Computed values

gas-phase silylation Ni(CH2CHCH2)Cp + SiH2Cl2 → Ni(SiHCl2)Cp + CH3CHCH2 by ωB97X-D3(BJ) (remark: a ground state's spin is unsure) → Ni-Si distance (new bond in the first product) 2.10 Å, Ni-Si Mayer bond order (new bond in the first product) 0.91, Hirshfeld charge on the Ni in the first product -0.02 e